DFT results

formula & symmetry & theory & volume [Å³/atom] \\
\hline
BrIMn & No. 14 & r2SCAN+U+rVV10 & 30.9 \\
La$_{4}$NSn$_{2}$ & No. 11 & r2SCAN meta-GGA & 31.6 \\
Hf4MnBi2 & I4/mcm & r2SCAN meta-GGA & 23.0 \\
K$_{3}$P$_{2}$ & No. 15 & r2SCAN+rVV10 & 29.3 \\
Au$_{4}$CuSr$_{2}$Zn$_{3}$ & No. 115 & r2SCAN meta-GGA & 20.9 \\
Ag$_{3}$SSe & No. 12 & r2SCAN meta-GGA & 21.8 \\
Ir$_{5}$NiV$_{6}$ & No. 10 & r2SCAN meta-GGA & 13.4 \\
Ge$_{2}$Pd$_{3}$SiTi$_{3}$ & No. 189 & r2SCAN meta-GGA & 15.2 \\